## TS1 for Si-O cleavage of Si(OH)2F-OSiH3 (SiO2 cluster model) by aqueous F⁻, 6 further explicit waters, etchant at 1 mol/L, associative path; at this point: Si-F forms
ωB97M-V/SMD//B3LYP-D4 results
Wiberg index of the scissile Si–O bond to the leaving group: 0.73
intrinsic atomic orbital (IAO) charge on the Si center: 1.96 e
IAO-derived partial atomic charge on the O being displaced: -1.02 e
Wiberg bond order of the Si–F bond being formed: 0.17

## intermediate in the aqueous cleavage of the Si-O bond of Si(OH)2-O in the ring Si(OH)2O(SiH2O)2 (a cluster model of strained SiO2) by H2F3⁻, 3 further explicit waters, etchant at 1 mol/L, associative path; at this point: adduct
ωB97M-V/SMD//B3LYP-D4 results
Wiberg index of the scissile Si–O bond to the leaving group: 0.63
intrinsic atomic orbital (IAO) charge on the Si center: 1.90 e
IAO-derived partial atomic charge on the O being displaced: -1.01 e
new-bond Si–F Wiberg index: 0.48

## TS2 (Si(OSiH3)F2-OSiH3 + H3PO4, Si–O cleavage, SiO2 cluster model, aq.), 4 further explicit waters, etchant at 1 mol/L, associative path; at this point: H transfer
ωB97M-V/SMD//B3LYP-D4 results
Wiberg index of the scissile Si–O bond to the leaving group: 0.47
intrinsic atomic orbital (IAO) charge on the Si center: 1.97 e
IAO-derived partial atomic charge on the O being displaced: -0.90 e

## second intermediate in the aqueous cleavage of the Si-O bond of Si(CH3)2-O in the ring Si(CH3)2O(SiH2O) (a cluster model of a low-k organosilicate) by HF with H3O⁺, 3 further explicit waters, etchant at 1 mol/L, its parts already together, associative path; at this point: adduct
ωB97M-V/SMD//B3LYP-D4 results
Wiberg index of the scissile Si–O bond to the leaving group: 0.49
intrinsic atomic orbital (IAO) charge on the Si center: 1.70 e
IAO-derived partial atomic charge on the O being displaced: -0.84 e
new-bond Si–F Wiberg index: 0.43

## first intermediate in the aqueous cleavage of the Si-O bond of Si(OH)3-OB(OH)3⁻ (a cluster model of borosilicate glass) by water (helped by NH3), 3 further explicit waters, etchant at 1 mol/L, associative path; at this point: adduct
ωB97M-V/SMD//B3LYP-D4 results
Wiberg index of the scissile Si–O bond to the leaving group: 0.54
intrinsic atomic orbital (IAO) charge on the Si center: 1.85 e
IAO-derived partial atomic charge on the O being displaced: -0.89 e

## first intermediate in the aqueous cleavage of the Si-O bond of Si-OH at a corner of the cage Si4O6, whose other corners bear H (a cluster model of SiO2) by water, 3 further explicit waters, in pure water, associative path; at this point: adduct
ωB97M-V/SMD//B3LYP-D4 results
Wiberg index of the scissile Si–O bond to the leaving group: 0.77
intrinsic atomic orbital (IAO) charge on the Si center: 1.87 e
IAO-derived partial atomic charge on the O being displaced: -0.89 e

## second TS of hydrolytic Si–O bond scission by H2O in aqueous Si(OH)2F-OSiH3 (a molecular model of SiO2), 4 further explicit waters, in pure water, associative path; at this point: H transfer
ωB97M-V/SMD//B3LYP-D4 results
Wiberg index of the scissile Si–O bond to the leaving group: 0.68
intrinsic atomic orbital (IAO) charge on the Si center: 1.92 e
IAO-derived partial atomic charge on the O being displaced: -1.03 e

## the first transition state in the aqueous cleavage of the Si-O bond of Si(NH2)(OH)2-OSiH3 (a cluster model of silicon oxynitride) by two HF, 3 further explicit waters, etchant at 1 mol/L, its parts already together, associative path; at this point: Si-F forms and 2 H transfers
ωB97M-V/SMD//B3LYP-D4 results
Wiberg index of the scissile Si–O bond to the leaving group: 0.74
intrinsic atomic orbital (IAO) charge on the Si center: 1.91 e
IAO-derived partial atomic charge on the O being displaced: -1.01 e
Wiberg bond order of the Si–F bond being formed: 0.17